Simulation summary

Compound; Space group; System; Theory; Remark; Result
Sn + Cs system (two neutral atoms in free space); -; most stable electronic state found, E = 0 for the dissociated atoms; scalar-relativistic ωB97M-V; not checked against measurements; "interatomic potential energy U(r) at r = 2.4 Å 1.627 eV; interatomic potential energy U(r) at r = 2.6 Å 0.427 eV; interatomic potential energy U(r) at r = 2.8 Å -0.506 eV; interatomic potential energy U(r) at r = 3 Å -1.096 eV"
reaction Mo(N(CH3)2)4(NH)* → Mo(N(CH3)2)3(NH)* + N(CH3)2* on Mo/N-terminated β-Mo2N(001); -; -; harmonic transition-state theory on r²SCAN+rVV10//rev-vdW-DF2; the same calculation in rev-vdW-DF2 missed its lab check on barriers; "log10 of the rate constant of the forward reaction in s⁻¹ at 200 °C 9.3; log10 of the rate constant of the forward reaction in s⁻¹ at 300 °C 9.9; log10 of the rate constant of the forward reaction in s⁻¹ at 400 °C 10.4; lg(k_rev/s⁻¹) at 300 °C, site-normalised, unit coverages 0.3"
amorphous TiO2 with 4.1 OH per nm²; -; "reaction Ru(tmm)(CO)3 → Ru(tmm)(CO)2* + CO (Ru(tmm)(CO)3 = tricarbonyl(trimethylenemethane)ruthenium) at a full inhibitor layer of bis(dimethylamino)dimethylsilane (bound by SiMe2(NMe2)2 + H* → SiC4H12N* + C2H7N; 2.0 per nm²), less one molecule per cell,, 1.46 nm² cell, gas at 10 Pa"; transition-state theory on rev-vdW-DF2//r²SCAN+rVV10; "not checked against measurements; one patch of a glass that a learned potential made; with estimated vibrations"; decadic logarithm of the rate coefficient in s⁻¹ for reaction out of the adsorbed state at 250 °C -3.1
GaN (gallium nitride); No. 186; manganese on the gallium sublattice at a threading screw dislocation with b = [0001], Burgers vector b = [0001], ξ ∥ [0001], most stable core structure found, defect spacing of 10.4 Å along the dislocation line; r2SCAN; -; "dNN(Mn), bulk, q = 0 1.92 Å; Löwdin atomic charge on Mn in the bulk (q = 0) 1.42 e; Hirshfeld μ(Mn), bulk site, charge state 0 3.55 μ_B; relaxation volume Ω_rel in the bulk for charge state 0 1.3 Å^3"
bare C54-TiSi2(001); -; C atom (bonded to O and Co, and to Si and Ti of the surface) of intact adsorbed CoCp(CO)2, coverage 0.64 per nm²; PBEsol ΔSCF on r²SCAN+rVV10 geometries; "its lab check passed, but had no case like this; the thin slab distorts; the surface is metastable, as it has a lower form; at best metastable, as a reacted form is lower; a bond of the surface opens"; C 1s core-electron binding energy (CEBE) from EF on a scale anchored to one measured line 285.31 eV
free-standing ZrO2 slab (parent phase: polar orthorhombic Pca21, orientation: (111), cation layers: 5); -; Ps along c, 1 × (NH2⁻ on the + face, H⁺ on the − face) adsorbed per cell of area 46 Å²; r²SCAN+rVV10; not checked against measurements; "average M–O_4c bond length on the positive polar face 2.20 Å; average Bader charge of O_4c on the P+ surface -1.35 e"
gas-phase dissociation Te(vinyl)Cl → Te(vinyl) + Cl; -; -; ωB97M-V//ωB97X-D3(BJ); not checked against measurements; BDE(0 K) 2.57 eV
pristine NiAl (110) facet; -; "O atom (bonded to H and C, and to Al of the surface; donating an H bond to O) of intact adsorbed hexafluoroacetylacetone (enol), 1.08 nm⁻² coverage"; r²SCAN on r²SCAN+rVV10 geometries; -; "O Bader charge (ground state) -1.31 e; Bader charge on core-ionised O, counting the hole's positive charge -0.86 e; Bader electrons gained by the adsorbate upon core-hole creation (overestimates the charge transfer) 0.58"
W monomer on Rh(100); -; -; r²SCAN+rVV10; the program warned about an electronic state; "nearest-neighbor Rh distance at the saddle point of the minimum-barrier hop 2.19 Å; saddle-point height over the outermost atom of the clean surface, lowest-energy hopping path 1.65 Å; Bader charge at the saddle point of the lowest-barrier hop 0.67 e; magnitude of the adatom's Hirshfeld spin moment at the transition state of the lowest-barrier hop 0.00 μ_B"
Ce-doped polar orthorhombic HfO2 (Pca2₁) with Ce on 6.25% of cation sites; -; no applied stress, one quasirandom Hf30Ce2O64 supercell, single-domain homogeneous reversal, Pbcm-mediated, O crossing from one side of the cation planes to the other; r²SCAN+rVV10; -; "volume per cation at the transition state 32.80 Å^3; calculated energy band gap (at the transition state) 2.39 eV"
non-crystalline In–Ga–Zn oxide with [In]:[Ga]:[Zn] = 1:3:2; -; "O atom (bonded to 1 In and 2 Ga; 3.45 Å from the defect) at an O vacancy (charge +2; the missing O was bonded to 2 In, 1 Ga and 1 Zn; nearest metals Ga at 2.1 Å, In at 2.3 Å, Zn at 2.5 Å, In at 2.7 Å and Ga at 3.6 Å)"; r2SCAN; "such values missed their lab check; a learned potential made the glass; includes a lasting rearrangement of the glass"; "oxygen-17 quadrupolar coupling C_Q 5.13 MHz; quadrupole asymmetry parameter η 0.53"
amorphous HfO2 with 6.7 OH groups/nm²; -; O atom (bonded to C, and to 2 Hf of the surface) of intact adsorbed MeCHO, 0.84 nm⁻² coverage; r²SCAN+rVV10; "one small patch, and a learned potential made the glass; a bond of the surface opens"; "O–C bond length 1.39 Å; shortest O–Hf_surf bond distance 2.14 Å; distance from O to the farthest surface Hf atom bonded to it 2.27 Å; height along the surface normal, measured from the adsorbate-free slab's topmost heavy atom -1.9 Å"
diamond cubic Si; Fd-3m; interstitial H next to interstitial O, charge 0, spin 1/2, about Cs symmetry, nucleus: O with 2 Si at 1.62 to 1.65 Å, part of the defect, 2.99 Å from the atom with the most spin; r²SCAN on HSE06 geometries; "this charge is never the stable one; probably depends on the cell's size"; "e²qQ/h for ¹⁷O -4.40 MHz; net unpaired spin inside the atomic Voronoi polyhedron 0.013 electrons"
InGaZnO4 in the amorphous state; -; "O atom (bonded to 2 In and 1 Ga; 3.43 Å from the defect) at interstitial H (charge -1; as a hydroxyl; nearest metals Ga at 2.4 Å, Zn at 2.6 Å, In at 2.8 Å, Ga at 3.1 Å and Zn at 3.3 Å)"; r2SCAN; "not checked against measurements; a learned potential made the glass; metals trap two of the electrons, and in HSE06 such forms are almost never as stable as charge +1; includes a lasting rearrangement of the glass; without the cell's charged background, about 0.2 eV higher per unit of positive charge; with the core hole its sign may differ"; "O 1s XPS binding energy shift (initial-state approximation) referenced to the mean of all O sites in the defect-free film -0.09 eV; defect-induced initial-state shift in the O 1s binding energy of the same atom -0.16 eV"
a shorted capacitor of polar (Pca21) Hf0.5Zr0.5O2 (001) between W(110) electrodes; -; 6 cation planes thick, ordered alloy, bcc W strained to fit the film, abrupt single-domain model, polarization counted from cubic fluorite; r²SCAN+rVV10; not checked against measurements; "lower principal misfit strain in the electrode fitted to the film (+ tensile, − compressive) 0.3 %; electrode ε1 (higher principal value, matched to film, tensile +) 2.1 %"
TiN (titanium nitride); No. 225; fluorine at an interstitial site (F_i), most stable position, F coordination: 4 Ti + 4 N, F precursor: HF, by-product: H2; PBEsol on rescaled r²SCAN geometries; not checked against measurements; "solution energy without ZPE correction 5.55 eV; E_sol incl. r2SCAN ZPE 5.54 eV"